Simulation summary

## Co_S point defect in suspended monolayer 2H-MoS2
rev-vdW-DF2 results
remark: a lower bound, as the guest's own compounds aren't counted; not checked against measurements
defect formation energy in the neutral charge state, Mo-rich limit, hcp Co reference: 2.78 eV
defect formation energy in the neutral charge state, S-rich limit, hcp Co reference: 4.11 eV

## Pd_S point defect in suspended monolayer 2H-WS2
rev-vdW-DF2 results
remark: a lower bound, as the guest's own compounds aren't counted; not checked against measurements
defect formation energy in the neutral charge state, W-rich limit, bulk fcc Pd as the Pd reservoir: 1.51 eV
defect formation energy in the neutral charge state, S-rich limit, bulk fcc Pd as the Pd reservoir: 2.75 eV